{"formula": "SbI2F6", "sg": "#2", "xc": "r²SCAN + SOC", "spin splitting of the valence band [meV]": 0.00, "coefficient α of the SOC-induced valence-band spin splitting [eV Å]": 0.00, "conduction-band spin splitting [meV]": 0.00, "spin-splitting coefficient α for conduction electrons [eV Å]": 0.00}
{"formula": "C7H11NO7", "sg": "#4", "xc": "r²SCAN + SOC", "spin splitting of the valence band [meV]": 0.00, "conduction-band spin splitting [meV]": 0.00}
{"formula": "KMo2O2F9", "sg": "#13", "xc": "r²SCAN + SOC", "spin splitting of the valence band [meV]": 0.00, "coefficient α of the SOC-induced valence-band spin splitting [eV Å]": 0.00, "conduction-band spin splitting [meV]": 0.00, "spin-splitting coefficient α for conduction electrons [eV Å]": 0.00}
{"formula": "Sn2OF5", "sg": "#12", "xc": "r²SCAN + SOC", "spin splitting of the valence band [meV]": 0.00, "coefficient α of the SOC-induced valence-band spin splitting [eV Å]": 0.00, "conduction-band spin splitting [meV]": 0.00, "spin-splitting coefficient α for conduction electrons [eV Å]": 0.00}
{"formula": "Rb2SiTeSe2", "sg": "#12", "xc": "r²SCAN + SOC", "spin splitting of the valence band [meV]": 0.00, "coefficient α of the SOC-induced valence-band spin splitting [eV Å]": 0.00, "conduction-band spin splitting [meV]": 0.00, "spin-splitting coefficient α for conduction electrons [eV Å]": 0.00}
{"formula": "Rb2CaMgSb2", "sg": "#115", "xc": "r²SCAN + SOC", "spin splitting of the valence band [meV]": 0.00, "conduction-band spin splitting [meV]": 0.00, "spin-splitting coefficient α for conduction electrons [eV Å]": 0.08}
{"formula": "NaClO4·H2O", "sg": "C2/c", "xc": "r²SCAN + SOC", "spin splitting of the valence band [meV]": 0.00, "coefficient α of the SOC-induced valence-band spin splitting [eV Å]": 0.00, "conduction-band spin splitting [meV]": 0.00, "spin-splitting coefficient α for conduction electrons [eV Å]": 0.00}
{"formula": "Rb2LuSi4O10F", "sg": "#11", "xc": "r²SCAN + SOC", "spin splitting of the valence band [meV]": 0.00, "coefficient α of the SOC-induced valence-band spin splitting [eV Å]": 0.00, "conduction-band spin splitting [meV]": 0.00, "spin-splitting coefficient α for conduction electrons [eV Å]": 0.00}
{"formula": "CdAu2F8", "sg": "#124", "xc": "r²SCAN + SOC", "spin splitting of the valence band [meV]": 0.00, "coefficient α of the SOC-induced valence-band spin splitting [eV Å]": 0.00, "conduction-band spin splitting [meV]": 0.00, "spin-splitting coefficient α for conduction electrons [eV Å]": 0.00}
{"formula": "HgIn4P4S", "sg": "R3m", "xc": "r²SCAN + SOC", "spin splitting of the valence band [meV]": 1, "coefficient α of the SOC-induced valence-band spin splitting [eV Å]": 0.06, "conduction-band spin splitting [meV]": 0.00}
{"formula": "KTlPdBr4", "sg": "#47", "xc": "r²SCAN + SOC", "spin splitting of the valence band [meV]": 0.00, "coefficient α of the SOC-induced valence-band spin splitting [eV Å]": 0.00, "conduction-band spin splitting [meV]": 0.00, "spin-splitting coefficient α for conduction electrons [eV Å]": 0.00}
{"formula": "CsGeON", "sg": "Pca21", "xc": "r²SCAN + SOC", "spin splitting of the valence band [meV]": 2, "conduction-band spin splitting [meV]": 0.00}
{"formula": "cristobalite-like GeSe2", "sg": "#122", "xc": "r²SCAN + SOC", "spin splitting of the valence band [meV]": 25, "coefficient α of the SOC-induced valence-band spin splitting [eV Å]": 0.36, "conduction-band spin splitting [meV]": 0.00}
{"formula": "LuZn3As3", "sg": "#194", "xc": "r²SCAN + SOC", "spin splitting of the valence band [meV]": 0.00, "coefficient α of the SOC-induced valence-band spin splitting [eV Å]": 0.00, "conduction-band spin splitting [meV]": 0.00, "spin-splitting coefficient α for conduction electrons [eV Å]": 0.00}
{"formula": "NaZr2(AsO4)3", "sg": "R-3c", "xc": "r²SCAN + SOC", "spin splitting of the valence band [meV]": 0.00, "coefficient α of the SOC-induced valence-band spin splitting [eV Å]": 0.00, "conduction-band spin splitting [meV]": 0.00, "spin-splitting coefficient α for conduction electrons [eV Å]": 0.00}
{"formula": "Sr2ScGaSe5", "sg": "#36", "xc": "r²SCAN + SOC", "spin splitting of the valence band [meV]": 0.00, "coefficient α of the SOC-induced valence-band spin splitting [eV Å]": 0.08, "conduction-band spin splitting [meV]": 0.00, "spin-splitting coefficient α for conduction electrons [eV Å]": 0.19}
{"formula": "C2Cl6", "sg": "#62", "xc": "r²SCAN + SOC", "spin splitting of the valence band [meV]": 0.00, "coefficient α of the SOC-induced valence-band spin splitting [eV Å]": 0.00, "conduction-band spin splitting [meV]": 0.00, "spin-splitting coefficient α for conduction electrons [eV Å]": 0.00}
{"formula": "Ac2SnAt2", "sg": "R-3m", "xc": "r²SCAN + SOC", "spin splitting of the valence band [meV]": 0.00, "coefficient α of the SOC-induced valence-band spin splitting [eV Å]": 0.00, "conduction-band spin splitting [meV]": 0.00, "spin-splitting coefficient α for conduction electrons [eV Å]": 0.00}
{"formula": "InTaOBr2Cl2", "sg": "C2", "xc": "r²SCAN + SOC", "spin splitting of the valence band [meV]": 0.00, "conduction-band spin splitting [meV]": 1}
{"formula": "KInF3", "sg": "C2/m", "xc": "r²SCAN + SOC", "spin splitting of the valence band [meV]": 0.00, "coefficient α of the SOC-induced valence-band spin splitting [eV Å]": 0.00, "conduction-band spin splitting [meV]": 0.00, "spin-splitting coefficient α for conduction electrons [eV Å]": 0.00}
{"formula": "Na7Al3O8", "sg": "P-1", "xc": "r²SCAN + SOC", "spin splitting of the valence band [meV]": 0.00, "coefficient α of the SOC-induced valence-band spin splitting [eV Å]": 0.00, "conduction-band spin splitting [meV]": 0.00, "spin-splitting coefficient α for conduction electrons [eV Å]": 0.00}
{"formula": "Rb3TeO4F", "sg": "#215", "xc": "r²SCAN + SOC", "spin splitting of the valence band [meV]": 0.00, "conduction-band spin splitting [meV]": 0.00}
{"formula": "C6H3Cl2OTl", "sg": "P21/c", "xc": "r²SCAN + SOC", "spin splitting of the valence band [meV]": 0.00, "coefficient α of the SOC-induced valence-band spin splitting [eV Å]": 0.00, "conduction-band spin splitting [meV]": 0.00, "spin-splitting coefficient α for conduction electrons [eV Å]": 0.00}
{"formula": "Tl2In3I5", "sg": "#12", "xc": "r²SCAN + SOC", "spin splitting of the valence band [meV]": 0.00, "coefficient α of the SOC-induced valence-band spin splitting [eV Å]": 0.00, "conduction-band spin splitting [meV]": 0.00, "spin-splitting coefficient α for conduction electrons [eV Å]": 0.00}
{"formula": "Na4RaSb2", "sg": "R-3m", "xc": "r²SCAN + SOC", "spin splitting of the valence band [meV]": 0.00, "coefficient α of the SOC-induced valence-band spin splitting [eV Å]": 0.00, "conduction-band spin splitting [meV]": 0.00, "spin-splitting coefficient α for conduction electrons [eV Å]": 0.00}
{"formula": "ordered K0.25Na0.75Cl", "sg": "#65", "xc": "r²SCAN + SOC", "spin splitting of the valence band [meV]": 0.00, "coefficient α of the SOC-induced valence-band spin splitting [eV Å]": 0.00, "conduction-band spin splitting [meV]": 0.00, "spin-splitting coefficient α for conduction electrons [eV Å]": 0.00}
{"formula": "C17H8F3N5", "sg": "#2", "xc": "r²SCAN + SOC", "spin splitting of the valence band [meV]": 0.00, "coefficient α of the SOC-induced valence-band spin splitting [eV Å]": 0.00, "conduction-band spin splitting [meV]": 0.00, "spin-splitting coefficient α for conduction electrons [eV Å]": 0.00}
{"formula": "Rb2Hf(PO4)2", "sg": "P-3", "xc": "r²SCAN + SOC", "spin splitting of the valence band [meV]": 0.00, "coefficient α of the SOC-induced valence-band spin splitting [eV Å]": 0.00, "conduction-band spin splitting [meV]": 0.00, "spin-splitting coefficient α for conduction electrons [eV Å]": 0.00}
{"formula": "K3CaHg2F9", "sg": "#164", "xc": "r²SCAN + SOC", "spin splitting of the valence band [meV]": 0.00, "coefficient α of the SOC-induced valence-band spin splitting [eV Å]": 0.00, "conduction-band spin splitting [meV]": 0.00, "spin-splitting coefficient α for conduction electrons [eV Å]": 0.00}
{"formula": "K3TlS3", "sg": "#12", "xc": "r²SCAN + SOC", "spin splitting of the valence band [meV]": 0.00, "coefficient α of the SOC-induced valence-band spin splitting [eV Å]": 0.00, "conduction-band spin splitting [meV]": 0.00, "spin-splitting coefficient α for conduction electrons [eV Å]": 0.00}
{"formula": "C40H26Br2", "sg": "#5", "xc": "r²SCAN + SOC", "spin splitting of the valence band [meV]": 0.00, "conduction-band spin splitting [meV]": 0.00}
{"formula": "Th2N2Se", "sg": "#194", "xc": "r²SCAN + SOC", "spin splitting of the valence band [meV]": 0.00, "coefficient α of the SOC-induced valence-band spin splitting [eV Å]": 0.00, "conduction-band spin splitting [meV]": 0.00, "spin-splitting coefficient α for conduction electrons [eV Å]": 0.00}